{"compound": "4H-SiC", "space_group": "P63mc", "system": "Fe on Si's site, 4H polytype, charge -1, spin 5/2, on the hexagonal site of Si, about C3v symmetry", "method": "r2SCAN on HSE06 geometries", "total spin-up minus spin-down population of the C atoms [electrons]": 0.91, "total spin-up minus spin-down population of the Fe atoms [electrons]": 3.77, "total spin-up minus spin-down population of the Si atoms [electrons]": 0.31}